formula	system	theory	remark	share of sites most stable in charge state +1 [%]
substitutional H on an O site in amorphous indium zinc oxide (In/Zn = 1/5)	17 sites able to capture electrons sampled, E_F − E_CBM = 0	HSE06 (relaxed in HSE06)	a learned potential made the glass; not checked against measurements	100